First-principles data

Compound  Space group  Case  Theory  EA [eV]
monoclinic In2Sb2Se3Te3  Cm  2D form, 1 layer thick  HSE06@PBE  4.74